Computed values

Q: What does r2SCAN give for Ni₉Al₂Sn (P4/mmm)?
A: The σ_abs/V for a small spherical nanoparticle in water at λ = 400–700 nm is 19 μm²/μm³ and the σ_abs/V for a small spherical nanoparticle in water at λ = 700–1350 nm is 2.9 μm²/μm³.

Task: estimate the r2SCAN result for ScNi₉Al₂ (P4/mmm).
Answer: σ_abs/V for a small spherical nanoparticle in water at λ = 400–700 nm 15 μm²/μm³ and σ_abs/V for a small spherical nanoparticle in water at λ = 700–1350 nm 3.3 μm²/μm³

Task: estimate the r2SCAN result for Sc₆PtAg₅ (Immm).
Answer: σ_abs/V for a small spherical nanoparticle in water at λ = 400–700 nm 28 μm²/μm³ and σ_abs/V for a small spherical nanoparticle in water at λ = 700–1350 nm 8.9 μm²/μm³

Task: estimate the r2SCAN result for Ag₆InGa (P4/mmm).
Answer: σ_abs/V for a small spherical nanoparticle in water at λ = 400–700 nm 25 μm²/μm³ and σ_abs/V for a small spherical nanoparticle in water at λ = 700–1350 nm 1.5 μm²/μm³

Task: estimate the r²SCAN+rVV10 result for Ca₂GaGeAs (P2₁/m).
Answer: σ_abs/V for a small spherical nanoparticle in water at λ = 400–700 nm 12 μm²/μm³ and σ_abs/V for a small spherical nanoparticle in water at λ = 700–1350 nm 2.7 μm²/μm³

Task: estimate the r²SCAN+rVV10 result for Ag₂HgSnSe₄ (Pmn2₁).
Answer: σ_abs/V for a small spherical nanoparticle in water at λ = 400–700 nm 7.9 μm²/μm³ and σ_abs/V for a small spherical nanoparticle in water at λ = 700–1350 nm 2.6 μm²/μm³

Q: What does r²SCAN+rVV10 give for Y6As2Te3S (C2/m)?
A: The σ_abs/V for a small spherical nanoparticle in water at λ = 400–700 nm is 16 μm²/μm³ and the σ_abs/V for a small spherical nanoparticle in water at λ = 700–1350 nm is 15 μm²/μm³.

Task: estimate the r2SCAN result for TiNb₃ (Fm3̄m).
Answer: σ_abs/V for a small spherical nanoparticle in water at λ = 400–700 nm 14 μm²/μm³ and σ_abs/V for a small spherical nanoparticle in water at λ = 700–1350 nm 4.5 μm²/μm³

Task: estimate the r2SCAN result for La₃Cu₃In (Cmcm).
Answer: σ_abs/V for a small spherical nanoparticle in water at λ = 400–700 nm 24 μm²/μm³ and σ_abs/V for a small spherical nanoparticle in water at λ = 700–1350 nm 4.5 μm²/μm³

Q: What does r2SCAN give for La₂Zn₂Al (C2/m)?
A: The σ_abs/V for a small spherical nanoparticle in water at λ = 400–700 nm is 17 μm²/μm³ and the σ_abs/V for a small spherical nanoparticle in water at λ = 700–1350 nm is 4.9 μm²/μm³.

Task: estimate the r2SCAN result for TaW₂Mo₅ (I4/mmm).
Answer: σ_abs/V for a small spherical nanoparticle in water at λ = 400–700 nm 9.7 μm²/μm³ and σ_abs/V for a small spherical nanoparticle in water at λ = 700–1350 nm 4.2 μm²/μm³

Task: estimate the r2SCAN result for Hf₄Ru₃Cu (Pmmm).
Answer: σ_abs/V for a small spherical nanoparticle in water at λ = 400–700 nm 13 μm²/μm³ and σ_abs/V for a small spherical nanoparticle in water at λ = 700–1350 nm 4.2 μm²/μm³

Task: estimate the r2SCAN result for Ba₃Zn₂Ga₂ (C2/m).
Answer: σ_abs/V for a small spherical nanoparticle in water at λ = 400–700 nm 26 μm²/μm³ and σ_abs/V for a small spherical nanoparticle in water at λ = 700–1350 nm 6.1 μm²/μm³

Q: What does r2SCAN give for InNb₄S₈ (P6₃/mmc)?
A: The σ_abs/V for a small spherical nanoparticle in water at λ = 400–700 nm is 6.5 μm²/μm³ and the σ_abs/V for a small spherical nanoparticle in water at λ = 700–1350 nm is 4.8 μm²/μm³.

Task: estimate the r2SCAN result for HfCu₇Al₅ (Imm2).
Answer: σ_abs/V for a small spherical nanoparticle in water at λ = 400–700 nm 15 μm²/μm³ and σ_abs/V for a small spherical nanoparticle in water at λ = 700–1350 nm 4.5 μm²/μm³

Q: What does r2SCAN give for SrLa₄Pd₄ (I4/m)?
A: The σ_abs/V for a small spherical nanoparticle in water at λ = 400–700 nm is 25 μm²/μm³ and the σ_abs/V for a small spherical nanoparticle in water at λ = 700–1350 nm is 5.8 μm²/μm³.

Task: estimate the r2SCAN result for La₃Zn₂Sn (P3̄m1).
Answer: σ_abs/V for a small spherical nanoparticle in water at λ = 400–700 nm 17 μm²/μm³ and σ_abs/V for a small spherical nanoparticle in water at λ = 700–1350 nm 5.0 μm²/μm³

Q: What does r2SCAN give for Mo₂Rh₆Pt (C2/m)?
A: The σ_abs/V for a small spherical nanoparticle in water at λ = 400–700 nm is 6.2 μm²/μm³ and the σ_abs/V for a small spherical nanoparticle in water at λ = 700–1350 nm is 2.2 μm²/μm³.

Task: estimate the r2SCAN result for TiVN (P2₁/c).
Answer: σ_abs/V for a small spherical nanoparticle in water at λ = 400–700 nm 12 μm²/μm³ and σ_abs/V for a small spherical nanoparticle in water at λ = 700–1350 nm 4.4 μm²/μm³

Q: What does r2SCAN give for Sr₃Pd₂Ga₉ (Immm)?
A: The σ_abs/V for a small spherical nanoparticle in water at λ = 400–700 nm is 15 μm²/μm³ and the σ_abs/V for a small spherical nanoparticle in water at λ = 700–1350 nm is 4.2 μm²/μm³.

Q: What does r2SCAN give for BaCu₂Al₃ (Cmcm)?
A: The σ_abs/V for a small spherical nanoparticle in water at λ = 400–700 nm is 12 μm²/μm³ and the σ_abs/V for a small spherical nanoparticle in water at λ = 700–1350 nm is 3.8 μm²/μm³.

Q: What does r2SCAN give for NdPt₃B (P4mm)?
A: The σ_abs/V for a small spherical nanoparticle in water at λ = 400–700 nm is 12 μm²/μm³ and the σ_abs/V for a small spherical nanoparticle in water at λ = 700–1350 nm is 2.9 μm²/μm³.

Q: What does r2SCAN give for NiCu₅Al₂ (Pbam)?
A: The σ_abs/V for a small spherical nanoparticle in water at λ = 400–700 nm is 23 μm²/μm³ and the σ_abs/V for a small spherical nanoparticle in water at λ = 700–1350 nm is 3.6 μm²/μm³.

Q: What does r2SCAN give for PrRhC₂ (Amm2)?
A: The σ_abs/V for a small spherical nanoparticle in water at λ = 400–700 nm is 15 μm²/μm³ and the σ_abs/V for a small spherical nanoparticle in water at λ = 700–1350 nm is 3.3 μm²/μm³.